{"compound": "the gas-phase dissociation YH(NMe2)2 → Y(NMe2)2 + H", "method": "B2GP-PLYP-D3(BJ)//ωB97X-D3(BJ)", "remark": "not checked against measurements", "bond dissociation energy at 0 K [eV]": 2.96}